[DFT (r2SCAN)] Rb2Se2O7 [C2/c], V_O^0 center, 8f (0.17, 0.48, 0.93), under oxygen-rich growth conditions: formation energy of the unrelaxed defect = 0.93 eV, net moment change = 0.0 Bohr magnetons
[DFT (r2SCAN)] β-Ga2O3, O-vacancy-assisted migration of O-site C, neutral: migration energy barrier along the [0 1 0] direction = 2.73 eV, highest transition-state energy among solute hops = 2.03 eV, upper limit on E_mig for (2 0 -1) in-plane diffusion = 3.00 eV, upper-bound migration barrier for 3D percolation = 3.03 eV
[hybrid DFT (HSE06)] La3CuSnS7(11-20) [P63], top layer La, then La and 2 S, from the bulk band edges: E_vac − E_CBM = 1.75 eV
[DFT (r2SCAN)] Ba3TiSn2O9 [P-3m1]: computed lowest direct bandgap including spin-orbit interaction = 3.54 eV